First-principles data

amorphous mixed oxide of indium, gallium and zinc in the atomic proportions 1:4:1, In atom (bonded to 5 O; 3.06 Å from the defect) at interstitial H (charge +1; as a hydroxyl; nearest metals Ga at 2.4 Å, Ga at 2.5 Å, Ga at 2.6 Å, Ga at 2.6 Å and In at 2.7 Å) by LAK on r2SCAN geometries (remark: such values missed their lab check, which had only other elements; a learned potential made the glass) => ¹¹⁵In C_Q -353 MHz
Ti₆Ge₅ (Ibam), r2SCAN structure, axes c < a < b by GGA-PBEsol => ballistic conductance per unit area across the (111) plane 0.420 ×10¹⁵ S/m²
β-Si3N4(0001) with 6.0 OH and 6.0 NH per nm², C atom (in C8H25HfN4; bonded to 3 H and N; C-N 1.44 Å; one of 6 alike) of reacted Hf(NMe2)4 (turned into C8H25HfN4 (with H from the slab, on O)), coverage 0.67 per nm² by r2SCAN ΔSCF on r2SCAN+rVV10 geometries (remark: not checked against measurements; the surface is metastable, as it has a lower form; other products may be lower) => ΔE_B(C 1s) vs. C bonded to 3 H and 1 N in Hf(NMe2)4(g) -0.28 eV, carbon 1s chemical shift (initial-state part, relative to carbon bonded to 3 H and N in TDMAH vapour) 0.51 eV, C 1s final-state shift referenced to C bonded to 3 H and N in gaseous TDMAHf -0.79 eV
Ge–H bond cleavage by F⁻ in the germanium cluster model GeH(GeH₃)₂–H in aqueous solution, 2 further explicit waters, etchant at 1 mol/L, direct path with no adduct by r2SCAN-D4/SMD//B3LYP-D4 (remark: this method missed its lab check; ωB97M-V's barriers for Ge and SiGe are far above those from measured etch rates) => activation free energy at 25 °C (largest rise from the reactants or any earlier minimum) 147.8 kJ mol⁻¹, log₁₀(k_TST/s⁻¹) per bond (25 °C, [etchant] = 1 M) -13.1
Br⁻ formation from gaseous RuBr₄ by electron-induced ion-pair dissociation, leaving RuBr₃⁺ by PBE0-D3(BJ)//ωB97X-D3(BJ) (remark: not checked against measurements; a ground state's spin is unsure) => 0 K thermochemical threshold energy 7.86 eV
a-HfO₂ with a surface OH coverage of 6.7 per nm², tetrakis(tert-butoxo)hafnium adsorbed on a full inhibitor layer of acetic acid (bound by AcOH + OH* → C2H3O2* + H2O; 6.7 per nm²), 1.19 nm² cell, gas at 10 Pa by transition-state theory on ωB97M-V//r2SCAN+rVV10 (remark: not checked against measurements; crowded by its periodic images; one patch of a glass that a learned potential made; with estimated vibrations) => log10(equilibrium coverage) of the molecularly adsorbed species at 250 °C, as a fraction of sites and with reactions neglected -7.1
unmodified molybdenum (110), ordered monolayer of the phosphonic acid C4H11O3P (R-PO(OH)2 → RPO3H* + ½ H2, R = butyl) by BEEF-vdW on rev-vdW-DF2 geometries (remark: this kind of calculation missed its lab check) => packing density with the lowest energy per molecule among 3.58, 4.09 and 4.77 3.58 molecules/nm²
Zn–Zr pair (neutral atoms, isolated), lowest electronic state found, head-on collision, by centre-of-mass energy by scalar-relativistic r2SCAN (remark: not checked against measurements; r2SCAN's free Zr atom has a configuration that isn't the lowest in CCSD(T)) => distance of closest approach at 1 eV 2.091 Å, distance of closest approach at 3 eV 1.903 Å, distance of closest approach at 10 eV 1.623 Å, distance of closest approach at 30 eV 1.346 Å, distance of closest approach at 100 eV 1.057 Å
diamond-cubic Ge (Fd-3m), B on Ge's site, at the measured lattice, charge -1, Td symmetry, local vibrational mode: the only one, 3-fold degenerate by HSE => harmonic vibrational frequency (64-site supercell, single k-point) 561 cm^-1
Mg and Hf co-doped wurtzite AlN (8.33% and 8.33% of cation sites, respectively), stress-free, one quasi-random Al40Mg4Hf4N48 cell, single domain by HSE (remark: not checked against measurements) => elastic tensor component C11 357 GPa, elastic tensor component C12 142 GPa, elastic tensor component C13 117 GPa, elastic tensor component C33 301 GPa, elastic tensor component C44 111 GPa
amorphous InGaZnO4 of low density (4.75 g/cm³), In atom (neighbours O at 2.09, 2.11, 2.12 and 2.22 Å; nearest metal Ga at 3.08 Å; 1.76 Å from the defect) at an O vacancy (charge +1; the missing O was bonded to 1 In and 2 Ga; nearest metals In at 1.8 Å, Ga at 1.8 Å, Ga at 2.8 Å, Ga at 3.2 Å and Zn at 3.6 Å) by HSE06 on r2SCAN geometries (remark: not checked against measurements; a learned potential made the glass; this method's Ga and In couplings were 30 to 70% too small in two measured radicals; the isotropic part lacks core polarization; this form is never the stable one in HSE06) => ¹¹⁵In isotropic hyperfine coupling constant 1482 MHz, smallest-magnitude principal value of the ¹¹⁵In hyperfine tensor 1428 MHz, ¹¹⁵In A-tensor principal value (middle by absolute value) 1433 MHz, principal hyperfine parameter A_ii of ¹¹⁵In (largest in magnitude) 1586 MHz
slab model of the orthorhombic Pca21 Hf₀.₅Zr₀.₅O₂ (100) surface (free-standing, 12 cation layers), polar axis c, Hf and Zr in alternate planes, bare by LDA on r2SCAN+rVV10 geometries (remark: not checked against measurements) => specific surface energy (mean of both faces) 1.8 J m⁻², energy with respect to the bulk monoclinic (P21/c) phase 286.4 meV per cation, ΔE_bulk of the parent phase relative to the m-phase (P21/c) 43.3 meV per cation, vacuum-level shift on going from the negatively to the positively polarised face -0.41 eV
BH₂Cl(a) → BH₂(a) + Cl(a) on the Rh(211) facet by RPBE//rev-vdW-DF2 (remark: not checked against measurements) => surface reaction energy ΔE, each adsorbate in its own cell -0.79 eV
exchange reaction MoF₆(g) + BCl₃(g) → MoClF₅(g) + BCl₂F(g) by ωB97M-V//ωB97X-D3(BJ) (remark: not checked against measurements) => TS enthalpy at 298 K relative to separated reactants (singlet pathway, step 2 of 2) 36.9 kJ mol⁻¹
a-HfO₂/a-InGa₃Zn₂O₈ interface with a nearby oxygen vacancy, 5.0 Å into the amorphous InGa3Zn2O8 from interface 2, at a site bonded to 2 Ga + 1 In, Fermi level at the VBM of amorphous InGa3Zn2O8, against O2 molecules by HSE (remark: one site in one model; includes a wider rearrangement of the stack; not checked against measurements) => defect formation energy in charge state +1 1.86 eV
zinc-blende GeSi (F-43m), substitutional Bi impurity at the Ge site (Bi_{Ge}), ordered model, charge +1, no free-carrier scattering, 1e20 defects/cm³ by HSE06 (partly with r2SCAN force constants) + T-matrix and Boltzmann transport (remark: the same calculation in r2SCAN missed its lab check on dopants that give free carriers; the real, disordered material conducts heat much less well) => mean defect-induced phonon scattering rate at 0.5 THz 0.038 ns⁻¹, mean defect-induced phonon scattering rate at 1 THz 0.90 ns⁻¹, mean defect-induced phonon scattering rate at 1.5 THz 12 ns⁻¹, mean defect-induced phonon scattering rate at 2 THz 250 ns⁻¹, mean defect-induced phonon scattering rate at 3 THz 55 ns⁻¹, mean defect-induced phonon scattering rate at 4 THz 49 ns⁻¹
gaseous Ru(hfac)2, hfac: hexafluoroacetylacetonato by r2SCAN-D4//PBE0-D3(BJ) => singlet-state energy minus triplet-state energy 56.2 kJ mol⁻¹
the aqueous equilibrium [Cu(H2PO4)(H2O)5]⁺ + H2PO4⁻ ⇌ [Cu(H2PO4)2(H2O)4] + H2O, ligand, in any protonation state: phosphate by r2SCAN-D4/SMD//B3LYP-D4 with no outer waters (remark: the same calculation in ωB97M-V/SMD missed its lab check; the method's mean absolute error on like measurements is 8.8 log units) => lg K for complex formation at 25 °C 8.8
ruthenium aluminide (Pm-3m), free-standing (110) slab, 1.9 nm thick,, 9 atomic layers, with 7.9 N atoms/nm² adsorbed in an ordered layer on the top face, 300 K, current along [001], by projection on atomic spheres by r²SCAN => layer-resolved ballistic conductance fraction (layer 6 from the top, mixed Al–Ru plane) 11.2 %, layer-resolved ballistic conductance fraction (layer 7 from the top, mixed Al–Ru plane) 10.5 %, layer-resolved ballistic conductance fraction (layer 8 from the top, mixed Al–Ru plane) 11.6 %, layer-resolved ballistic conductance fraction (layer 9 from the top, mixed Al–Ru plane) 13.6 %
model Ru native oxide: disordered RuO₂ overlayer on Ru(0001), 3.8 OH per nm², 1.57 nm² cell by r2SCAN+rVV10 (remark: one patch of a glass that a learned potential made) => workfunction 5.54 eV
amorphous mixed oxide of indium, gallium and zinc in the atomic proportions 1:3:2, O atom (neighbours Ga at 1.86 Å (which has 4 O), Ga at 1.91 Å (4 O), Zn at 1.98 Å (4 O), Ga at 2.29 Å (6 O); 3.93 Å from the defect) at interstitial H (charge -1; as H on metal; nearest metals In at 1.7 Å, Zn at 1.9 Å, Ga at 2.3 Å, Ga at 2.9 Å and In at 3.3 Å) by r²SCAN (remark: such values missed their lab check; a learned potential made the glass; usually not the lowest form at this charge) => ¹⁷O quadrupole coupling constant (C_Q) 3.41 MHz, electric field gradient asymmetry parameter 0.30
gaseous ZnFCl, name: chlorofluorozinc by ωB97M-V without VV10//ωB97X-D3(BJ) (remark: not checked against measurements) => isotropic static electronic polarizability 5.28 Å³
clean NiSi(010) (Pnma setting, b the shortest axis), surface Ni atom (bonded to 4 Si, and to Mo of the adsorbate; 0.1 Å above the adsorbate-free surface's top heavy atom) beside reacted Mo(CO)6 (split into C5MoO5 (on Ni and Si) and CO (on Ni)), coverage 0.89 per nm² by r2SCAN on r2SCAN+rVV10 geometries (remark: the thin slab distorts; the surface is metastable, as it has a lower form; other products may be lower) => ground-state partial charge on Ni from Bader analysis -0.48 e, final-state Bader charge of Ni, including the core-hole charge -0.08 e
wurtzite GaN (P63mc), In on Ga's site next to interstitial H, charge +1, Cs symmetry by HSE06 at r2SCAN's lattice => H–N bond length at the defect 1.027 Å, H···N distance from the defect H atom to the nearest acceptor it points toward 2.23 Å